[LDA] CsBa11Th4Au24Zn8 (P6/mmm), compare: mixture: DFT-LDA atomic volume = 25.08 Å3/atom, LDA formation energy = -0.598 eV/atom
[LDA] SrY2Sc2Si2S (P4/nmm), compare: mixture: DFT-LDA atomic volume = 22.47 Å3/atom, LDA formation energy = -1.084 eV/atom, largest atomic magnetic moment in the local density approximation = 0.00 Bohr magnetons